crystal, symmetry, case, functional, remark, result, observed
V4AuC3, "P63/mmc, #194", "Ni-for-Au substitution, 25% Ni substitution", r2SCAN, -, DOS within ~0.4 eV of E_F 0.578 states/eV per atom, -
SrCu2O3, "Pmmn, #59", -, r2SCAN, -, DOS within ~0.4 eV of E_F 0.294 states/eV per atom, -
Ta4Ru3Al, P4/mmm, "(110) surface, 8.5 Å film", r2SCAN, doubtful, DOS within ~0.2 eV of E_F 0.494 states/eV per atom, -
Ga5Ge (010), "Cmmm, #65", 11.9 Å slab, r2SCAN, -, work function 4.43 eV, -
HCdOF, -, "(010) slab, ca. 11 Å thick, in the ordered crystal's own setting", N12-SX, -, ionisation energy 7.84 eV, -
Sc3IrGa5, "P31m, #157", "neutral Ir-on-Sc antisite, pure-element reservoirs, 27-atom supercell", HSE06, doubtful: it includes the strain energy of another functional's geometry, formation energy E_f 2.51 eV, -
MgCd4ZnS6, Pm, -, HSEsol, -, computed width of the largest electronic gap close to E_F 2.348 eV; computed E_gap (HOMO-LUMO) 2.348 eV, -
La8Zn, -, "(110) film, about 8 Å thick ({100} on the underlying cubic axes), with Sm for the outermost La", PBEsol, -, average nearest-neighbor distance ⟨d_NN⟩ 3.283 Å; thickness between the outermost atoms 4.806 Å; nearest-neighbour separation between a substitutional atom and the host film 3.204 Å, -
Fe2Ge, -, "(110) film, about 11 Å thick", LDA, -, DOS within ~0.2 eV of E_F 0.771 states/eV per atom; near-E_F spin polarization -32.55 %; highest spin moment of any atom 2.288 μ_B, -
BaSr2TaN3, "Amm2, #38", -, PET-MAD-S 1.6+D3(BJ) (machine-learned potential), -, ΔE_f -1.11 eV/atom, -
NaCuC2 (110), "P4/mmm, #123", 7.9 Å slab, PBEsol, -, ionisation energy 5.12 eV, -
Sn3CdS4, Pm-3m, -, LDA, -, DOS within ~0.4 eV of E_F 0.164 states/eV per atom, -
YRhZn (10-10), "P-62m, #189", 12.2 Å slab, PBEsol, -, work function 3.17 eV, -
Sr2CN2ClBr, Cm, "S substituting for Cl, 1 in 6", r2SCAN, -, computed width of the largest electronic gap close to E_F 3.681 eV; computed E_gap (HOMO-LUMO) 0.780 eV, -
Ti3Nb2Al2 (0001), "R-3m, #166", 6.7 Å slab, AM05, doubtful: it includes the strain energy of another functional's geometry, surface formation energy 2.59 J m⁻², -
RbAu2PSe4 (010), "I222, #23", 12.0 Å slab, PBEsol, -, electron affinity (EA) 3.66 eV, -
SrCuBi (11-20), "P-6m2, #187", 18.2 Å slab, LDA, doubtful: it includes the strain energy of another functional's geometry, surface formation energy 0.82 J m⁻², -
Mg3Zn3S5Se, "Cm, #8", -, HSE06, -, mean atomic volume 21.9 Å³/atom, -
ScZrP2 (110), "P4/mmm, #123", 7.9 Å slab, PBEsol, -, surface formation energy 0.87 J m⁻², -
Rh3Pt12Cu, P4/mmm, -, PET-OMat-S (machine-learned potential), -, second-order elastic constant C44 85.82 GPa; Poisson's ratio (Hill) 0.365, -
NaCd2InS4, I-42m, "(100) surface, 6.0 Å film", HSE06, -, surface formation energy 0.54 J m⁻², -
BeZn2Te3, "Imm2, #44", -, PBEsol, -, computed minimum direct band gap 1.881 eV, -
TaNbCoSi2, Imm2, -, PBEsol, doubtful: it relaxed to a cell whose proportions differ from the given one's by over 8%, polycrystalline shear wave velocity 3.859 km s⁻¹; Debye temperature Θ_D from the average sound velocity 531.8 K, -
In2Te, Cmcm, "(100) surface, 8.7 Å film", HSE06, -, computed electronic band gap 0.00 eV, -
AlGa5N5P, "P1, #1", -, HSE06, -, optical absorption threshold at 10 per micron 4.554 eV; power reflection coefficient at 589 nm 17.18 %; index of refraction at 589 nm 2.416; extinction coefficient at 589 nm 0.000; index of refraction at 193 nm 2.978; extinction coefficient at 193 nm 1.102, -
PtAu2Zn, I-4m2, -, r2SCAN, -, DOS within ~0.4 eV of E_F 0.250 states/eV per atom, -
VW4O12, "I4/mmm, #139", "neutral vanadium-on-W antisite, pure-element reservoirs, 34-atom supercell", PBEsol, -, formation energy E_f -0.86 eV, -
Zr2Rh2In, "P4/mbm, #127", -, r2SCAN, -, ΔE_f -0.79 eV/atom, -
WPt5, "R32, #155", -, PET-MAD-S 1.6 (machine-learned potential), -, mean atomic volume 15.3 Å³/atom, -
Ru2CoCu, P-6m2, "neutral Co-on-Cu antisite, 36-atom cell", r2SCAN, -, DOS within ~0.4 eV of E_F 0.999 states/eV per atom; near-E_F spin polarization 11.49 %; highest spin moment of any atom 1.889 μ_B, -
tetragonal barium titanate, "P4mm, #99", "Lu-for-Ba substitution, 1 out of 8", optB88-vdW, -, computed width of the largest electronic gap close to E_F 2.080 eV; computed E_gap (HOMO-LUMO) 0.000 eV, undoped BaTiO3 (P4mm): band gap = 3.3 eV
Sc2BiSbTe6, -, "P substituting for Te (site 1 of 6) in a sheet, 1 in 12", r2SCAN, doubtful, ionisation energy 5.99 eV, -